transition-state theory on rev-vdW-DF2//r2SCAN+rVV10 (no better than guessing on published processes) run on bare TiN(100) compared with a-Si₃N₄ terminated by 4.3 NH₂ and 4.3 NH groups per nm², initial uptake of bis(cyclopentadienyl)ruthenium after the inhibitor acetic acid (100 Pa; a full layer wherever it stays), precursor at 10 Pa (remark: this method missed its lab check on sticking probabilities; first steps on ideal surfaces, not a film's selectivity; one patch of a glass that a learned potential made; the limits are for a further step that takes 1 s or no time; the slab has a lower form; this approach missed its lab check on selectivity; uptake on TiN(100) may be too low) finished: lower bound on log₁₀(r_TiN(100)/r_Si₃N₄) at 150 °C = -8.5, lower bound on log₁₀(r_TiN(100)/r_Si₃N₄) at 250 °C = -9.0, lower bound on log₁₀(r_TiN(100)/r_Si₃N₄) at 350 °C = -7.4, upper-bound log10 uptake-rate ratio TiN(100)/Si₃N₄ at 150 °C = -4.1, upper-bound log10 uptake-rate ratio TiN(100)/Si₃N₄ at 250 °C = -3.1, upper-bound log10 uptake-rate ratio TiN(100)/Si₃N₄ at 350 °C = -2.5